Simulation summary

We ran HSE06 ΔSCF on r2SCAN geometries on a Ga atom (neighbours O at 1.91, 1.91, 1.92 and 1.99 Å; H at 1.64 Å; nearest metal Ga at 2.75 Å; 1.64 Å from the defect) at an O vacancy with one H 2.6 Å away (charge -1; as H on metal; the missing O was bonded to 4 Ga; the metals nearest to the vacant site are Ga at 1.5 Å, Ga at 1.8 Å, Ga at 2.3 Å, Ga at 2.3 Å and Ga at 3.3 Å) in a-Ga2O3 (remark: not checked against measurements; a learned potential made the glass; metals trap two of the electrons; without the cell's charged background, about 0.2 eV higher per unit of positive charge) and found that its EB(Ga 2p) − ⟨EB(Ga 2p, defect-free film)⟩ is -0.28 eV.

We ran BEEF-vdW on rev-vdW-DF2 geometries on an ordered monolayer of the thiol C7H8S (R-SH → RS* + ½ H2, R = benzyl) on bare (100)-oriented copper surface (3.94 molecules/nm², 2 per cell) (remark: not checked against measurements; without the metal adatoms that real thiolates bind) and found that its SAM formation energy per molecule vs the unfunctionalized surface and gas-phase precursor (negative if exothermic) is -1.28 eV.

When Si substituting for Al near the a-Al2O3/a-SiO2 interface (1.7 Å from interface 2 in a-Al2O3, coordinated by 4 O) is calculated with DFT-HSE06 (remark: one site in one model), the total spin moment in charge state -1 is 0.00 μB, the shortest bond length of the Si atom, to O, charge state -1 is 1.644 angstrom and the IAO-based partial atomic charge on Si at total charge -1 is 1.17 e.

We ran DFT-r2SCAN on a Cr(Al) center in AlN (total magnetic moment 1 μB for q = +2 and 2 μB for q = +1) (remark: such values missed their lab check) and found that its luminescence band width at 0 K for capture of an electron by the defect with charge +2 is 0.59 eV.

We ran r2SCAN on r2SCAN+rVV10 geometries on the reaction Si-O + HCl → Si-Cl + H-O of one molecule with one Si-O bond in HfSiO4 (amorphous) (via the lowest-energy TS located among the bonds studied) (remark: barely checked against measurements; a learned potential made the glass; probably about 0.2 eV too low, to judge by coupled cluster on molecules; the search is unsure in glasses with a metal; the molecule may have easier ways to react; the attacked bond doesn't fully break; includes the molecule's move from another atom, where it may react more easily) and found that its reaction barrier measured from the molecule's most stable state beside the bond is 0.92 eV.

We ran HSE06 on r2SCAN geometries on an O atom (bonded to 1 In and 3 Zn at 1.96 to 2.18 Å) in amorphous indium-zinc oxide (1:3 In:Zn) (sample 7, generated by quenching, no defect introduced) (remark: such values missed their lab check; a learned potential made the glass) and found that its ¹⁷O quadrupolar coupling constant C_Q is -2.31 MHz.

When 2H-MoTe2 (space group P63/mmc) doped with 1.6×10²¹ cm⁻³ arsenic occupying 6.25% of the tellurium sites (bulk layered structure, periodically repeated neutral impurities, r2SCAN+rVV10 lattice of the pure host, spin-orbit coupling not included) is calculated with TASK on r2SCAN+rVV10 geometries (remark: not checked against measurements; its carriers are neither clearly free nor bound; the valence band edge is ill-defined), the Ev(doped) − Ev(undoped) for the lowest sublevel of the split edge is -0.398 eV, the lowest-sublevel spectral weight of the split valence band edge Ev is 34 %, the dopant-induced energy shift of the second-lowest-lying state split from the valence-band edge is 0.455 eV and the spectral weight carried by the second-lowest component of the split valence band maximum is 59 %.

When an In atom (with a share of the trapped electrons; neighbours O at 2.12, 2.19, 2.32 and 2.59 Å; nearest metal Ga at 2.76 Å; 2.91 Å from the defect) at interstitial H (charge -1; as a hydroxyl; nearest metals In at 2.6 Å, In at 2.7 Å, In at 2.7 Å, In at 2.8 Å and In at 2.9 Å) in non-crystalline In–Ga–Zn oxide with [In]:[Ga]:[Zn] = 2:3:1 is calculated with HSE06 on r2SCAN geometries (remark: such values missed their lab check, which had only other elements; a learned potential made the glass; it may ionize in a larger cell; metals trap two of the electrons, and in HSE06 such forms are almost never as stable as charge +1; includes a lasting rearrangement of the glass), the ¹¹⁵In quadrupolar coupling constant C_Q is -420 MHz and the quadrupolar asymmetry parameter ηQ is 0.85.

When Bi on Te's site in Mg3CdTe4 (space group P-43m) (an ordered alloy) is calculated with r2SCAN+rVV10 with HSE06 band edges (remark: such peaks were too low in GaN; this method missed its lab check on levels), the emission maximum assuming radiative electron capture by a center of charge 0 is 1.15 eV.

When the reaction Ru(C6H6)(tmm)* → Ru(cyclo[CCHCHCHCHCH])(tmm)* + H* on Ru(0001) precovered with 7.5 CO per nm² (1.59 nm² cell, tmm: trimethylenemethane) is calculated with harmonic transition-state theory on optB88-vdW//rev-vdW-DF2 (remark: the same calculation in rev-vdW-DF2 missed its lab check on clean surfaces' barriers; may be too fast, as any rise to the separated fragments isn't counted), the log10 of the forward rate constant in s⁻¹ at 200 °C is 5.0, the log10 of the forward rate constant in s⁻¹ at 300 °C is 6.4 and the log10 of the forward rate constant in s⁻¹ at 400 °C is 7.4.

When the band of the antisymmetric N-C stretch of CH3 bonded to N (mixed with the rock of CH3 bonded to N; the higher in wavenumber of 2 such; one mode per cell) at the reacting site after the step SiMe2(NMe2)2 → SiMe2(NMe2)* + NMe2* on bare monoclinic HfO2(-111) (1.3 nm² cell) is calculated with rev-vdW-DF2 (remark: not checked against measurements; the product may have lower forms), the infrared intensity I⊥ (per cell, field perpendicular to the surface plane) is 0.2 km/mol.

We ran DFT-r2SCAN on vacancy-mediated Mo diffusion in AlIr (space group Pm-3m) (occupying the Ir lattice site, associated with a missing Ir atom) (remark: not checked against measurements; the ideal crystal is unstable in this method; a structure wasn't relaxed in its final electronic state; an upper bound; activation energies built on it missed their lab check) and found that its 3D migration barrier is 5.03 eV and its maximum saddle-point energy of the dopant-moving jumps, with the lowest dopant–vacancy pair as zero is 4.56 eV.

We ran r2SCAN+rVV10 on an N dangling bond (backed by two Si) near the interface of Si3N4 on the polar faces of GaN (1.8 Å into the amorphous Si3N4 from interface 2, the N face, (000-1), of GaN against Si3N4, total charge 0, reaction: N• + H2 → N-H + H) (remark: one path at one site in one model; not checked against measurements) and found that its reaction energy at infinite separation of reactants and products is -0.04 eV.

When a Zn atom (bonded to 4 O; 3.67 Å from the defect) at interstitial H (charge +1; as a hydroxyl; nearest metals Zn at 2.5 Å, Zn at 2.5 Å, In at 2.6 Å, In at 2.7 Å and In at 2.8 Å) in non-crystalline In–Ga–Zn oxide with [In]:[Ga]:[Zn] = 1:3:2 is calculated with DFT-r2SCAN (remark: such values missed their lab check; a learned potential made the glass), the nuclear quadrupole coupling constant C_Q of ⁶⁷Zn is 23.3 MHz and the quadrupolar asymmetry parameter ηQ is 0.45.

When interstitial Pd in CaF2 (space group Fm-3m) is calculated with DD-RSH-CAM (remark: a lower state may be missing; less sure for a partly filled d or f shell; the host's gap may be too wide; this method missed its lab check), the (1+/2+) thermodynamic transition level above the valence band edge is 6.06 eV, the (1+/2+) thermodynamic transition level below the conduction band edge is 7.29 eV, the (0/1+) thermodynamic transition level above the valence band edge is 8.45 eV, the (0/1+) thermodynamic transition level below the conduction band edge is 4.89 eV, the (2-/0) thermodynamic transition level above the valence band edge is 10.93 eV and the (2-/0) thermodynamic transition level below the conduction band edge is 2.41 eV.

We ran PBEsol with a finer k-mesh on r2SCAN+rVV10 geometries on a parallel-plate capacitor of wurtzite-type Al0.86B0.14N(0001) with both W(111) plates grounded (bcc tungsten constrained to the film's in-plane cell, ordered alloy 8 cationic layers thick with minority cations along zigzag chains, one domain, sharp interfaces) (remark: the same calculation in HSE06 missed its lab check) and found that its EC − EF at the interface that the polarisation points away from is 2.54 eV, its Φn (P pointing toward the interface) is 1.92 eV, its hole barrier height for polarization directed away from the interface is 1.84 eV and its p-type SBH (polarization into the interface) is 2.46 eV.